formula; space group; case; functional; bulk modulus B0 [GPa]
cubic Pt4RuTa; #216; -; PBEsol; 273
tetragonal Ag2HfMgSe4; #82; -; BEEF-vdW; 41
CaAl2S4; I4/m; -; PBEsol; 24
trigonal BiO6PSr; #149; -; r2SCAN; 109
Ba2GaTe4; P21/m; -; PET-OMAD-S (machine-learned potential); 25
orthorhombic AlPZr3; #63; -; r2SCAN; 114
cubic F3KPb; #221; -; SevenNet-l3i5 (machine-learned potential); 42
orthorhombic Ru6Ta5W; #71; -; SevenNet-l3i5 (machine-learned potential); 252
monoclinic Hf2OTi; #9; fixed Hf2ZrO cell; MACE-MPA-0 (machine-learned potential); 114
AlY; Pm-3m; -; PBEsol; 68
orthorhombic Ni2Ru3Sc6; #71; -; PBEsol; 123
MnRhCoGe; F-43m; -; PBEsol; 219
orthorhombic Ag2Cu7; #71; -; MACE-MPA-0 (machine-learned potential); 112
trigonal LuScTe2; #164; -; PET-OMat-S (machine-learned potential); 63
orthorhombic Ba2MgP2; #36; -; PET-MAD-S 1.6 (machine-learned potential); 39
PdV7Ge4; P-3m1; -; MACE-MPA-0 (machine-learned potential); 163